1. the transition state of the gas-phase oxygen transfer MoOCl4 + CO → MoCl4 + CO2, singlet path: ωB97X-D3(BJ) magnitude of the imaginary frequency 589 cm-1, Mo-C distance (additional bond between the two reactants) 2.01 Å, Mo-C Mayer bond order (additional bond between the two reactants) 0.72, total Hirshfeld charge on the first reactant's atoms -0.06 e
2. gas-phase insertion transition state [SiCl(CH<sub>3</sub>)<sub>3</sub>···SiH<sub>2</sub>]‡ leading to CH<sub>3</sub>SiH<sub>2</sub>SiCl(CH<sub>3</sub>)CH<sub>3</sub>, on the singlet potential energy surface: ωB97X-D3(BJ) magnitude of the imaginary frequency 315 cm-1, total Hirshfeld charge on the first reactant's atoms 0.01 e
3. transition state of the gas-phase reaction Ru(C2H5)Cp(CO)2 + Si(OH)(OSiH3)3 → RuCp(OH)(CO)2 + Si(OSiH3)3(CH2CH3), singlet path; second reactant: a molecular model of a lone silanol; surface modeled: silica: ωB97X-D3(BJ) magnitude of the imaginary frequency 160 cm-1, total Hirshfeld charge on the first reactant's atoms 0.53 e
4. transition state of the gas-phase reaction Hf(CH3)2Cp2 + C6H5OH → Hf(OC6H5)(CH3)2Cp + CpH, singlet path; second reactant: a molecular model of a phenolic hydroxyl; surface modeled: an oxidised carbon mask, or a resist: ωB97X-D3(BJ) magnitude of the imaginary frequency 1242 cm-1, total Hirshfeld charge on the first reactant's atoms -0.01 e
5. transition state for the gas-phase protolysis reaction MoOCl<sub>4</sub> + H<sub>2</sub>O<sub>2</sub> → MoO(OOH)Cl<sub>3</sub> + HCl, on the singlet potential energy surface: ωB97X-D3(BJ) magnitude of the imaginary frequency 824 cm-1, total Hirshfeld charge on the first reactant's atoms 0.03 e
6. transition state of the gas-phase protolysis MoO2Br2 + CH3CH(CH3)OH → MoO2(CH3CH(CH3)O)Br + HBr, on the singlet potential energy surface: ωB97X-D3(BJ) magnitude of the imaginary frequency 654 cm-1, total Hirshfeld charge on the first reactant's atoms -0.09 e
7. transition state of the gas-phase protolysis Mo(CH2CHCH2)Cp(CO)2 + CH3OH → Mo(CH2CHCH2)(CH3O)(CO)2 + CpH, on the singlet potential energy surface: ωB97X-D3(BJ) magnitude of the imaginary frequency 888 cm-1, total Hirshfeld charge on the first reactant's atoms 0.05 e
8. TS for gas-phase activation of NH<sub>3</sub> by Mo(C<sub>6</sub>H<sub>6</sub>)(CO)<sub>2</sub> via oxidative addition to form MoH(C<sub>6</sub>H<sub>6</sub>)(NH<sub>2</sub>)(CO)<sub>2</sub>, on the singlet potential energy surface: ωB97X-D3(BJ) magnitude of the imaginary frequency 968 cm-1, C-H distance (additional bond between the two reactants) 1.77 Å, C-H Mayer bond order (additional bond between the two reactants) 0.17, total Hirshfeld charge on the first reactant's atoms 0.17 e
9. transition state of the gas-phase oxidative addition Rh(C2H4)(acac) + Si2H6 → Rh(C2H4)(SiH3)2(acac), singlet path; acac: acetylacetonate: ωB97X-D3(BJ) magnitude of the imaginary frequency 460 cm-1, Rh-H distance (additional bond between the two reactants) 1.95 Å, Rh-H Mayer bond order (additional bond between the two reactants) 0.20, total Hirshfeld charge on the first reactant's atoms 0.13 e
10. transition structure for formation of WClF<sub>5</sub> and TiCl<sub>3</sub>F via gas-phase ligand exchange of WF<sub>6</sub> with TiCl<sub>4</sub>, elementary reaction 1 of 2 in the spin-singlet route: ωB97X-D3(BJ) magnitude of the imaginary frequency 90 cm-1, total Hirshfeld charge on the first reactant's atoms 0.04 e
11. gas-phase insertion transition state [SiHCl<sub>3</sub>···SiH<sub>2</sub>]‡ leading to SiH<sub>3</sub>SiCl<sub>3</sub>, elementary reaction 2 of 2 in the spin-singlet route: ωB97X-D3(BJ) magnitude of the imaginary frequency 80 cm-1, Si-H distance (additional bond between the two reactants) 1.50 Å, Si-H Mayer bond order (additional bond between the two reactants) 0.70, total Hirshfeld charge on the first reactant's atoms 0.08 e
12. the transition state of the gas-phase ligand exchange NbF5 + SiH2I2 → NbF4I + SiH2FI, singlet path: ωB97X-D3(BJ) magnitude of the imaginary frequency 146 cm-1, total Hirshfeld charge on the first reactant's atoms -0.04 e